At the r²SCAN+rVV10 level, a sheet of WMoS3Se (Pm) (1 layer) shows a conduction-band effective mass of 0.44 m0.